{"compound": "low-density a-InGaZnO4 (ρ = 5.24 g/cm³)", "system": "In atom (with a share of the trapped electrons; neighbours O at 2.09, 2.14 and 2.18 Å; nearest metal In at 2.90 Å; 3.9 Å from the defect) at an O vacancy holding one H (charge -1; as H on metal; the missing O was bonded to 2 Ga and 1 Zn; nearest metals Ga at 1.8 Å, Ga at 1.9 Å, Zn at 2.4 Å, Zn at 3.1 Å and Zn at 3.3 Å)", "method": "DFT (r2SCAN)", "remark": "such values missed their lab check, which had only other elements; a learned potential made the glass; metals trap two of the electrons, and in HSE06 such forms are almost never as stable as charge +1; the sign means little, as η is near 1", "¹¹⁵In NQCC (C_Q) [MHz]": 442, "electric field gradient asymmetry parameter": 0.89}
{"compound": "amorphous In-Ga oxide (In:Ga = 3:1)", "system": "In atom (bonded to 5 O; 3.06 Å from the defect) at interstitial H (charge -1; as a hydroxyl; nearest metals Ga at 2.5 Å, In at 2.6 Å, In at 2.9 Å, Ga at 3.0 Å and In at 3.1 Å)", "method": "HSE06 on r2SCAN geometries", "remark": "such values missed their lab check, which had only other elements; a learned potential made the glass; metals trap two of the electrons, and in HSE06 such forms are almost never as stable as charge +1; the sign means little, as η is near 1", "¹¹⁵In NQCC (C_Q) [MHz]": 175}
{"compound": "non-crystalline In2O3", "system": "In atom (bonded to 5 O; 2.85 Å from the defect) at an O vacancy (charge +2; the missing O was bonded to 4 In; nearest metals In at 2.2 Å, In at 2.5 Å, In at 2.9 Å, In at 3.0 Å and In at 3.6 Å)", "method": "HSE06 on r2SCAN geometries", "remark": "such values missed their lab check, which had only other elements; a learned potential made the glass", "¹¹⁵In NQCC (C_Q) [MHz]": 314}